Simulation summary

* BaBeAs2 [I4/mmm]: r2SCAN+rVV10 width of the photon-energy interval showing hyperbolic behaviour 1.50 eV, CIELAB chroma C*ab 6, lightness in CIE L*a*b* colour space 56, red–green coordinate a* 5, CIE b* -3, minimum plasma energy over polarizations 0.13 eV